First-principles data

Within HISS, C₂N₂S₂Se (space group Pnma, orthorhombic) is found to have a computed E_gap of 3.73 eV.
Within HSE06, ScNd₂NO₃ (space group I4mm, tetragonal) is found to have a computed E_gap of 2.58 eV.